{"compound": "orthorhombic GaIn4As2Sb3", "space_group": "Imm2", "system": "(100) face, 6.7 Å film", "method": "HSE06", "E_vac − E_VBM [eV]": 4.97}
{"compound": "monoclinic KAs2", "space_group": "C2/m", "system": "(110) face, 13.7 Å film", "method": "TM", "E_vac − E_VBM [eV]": 3.81}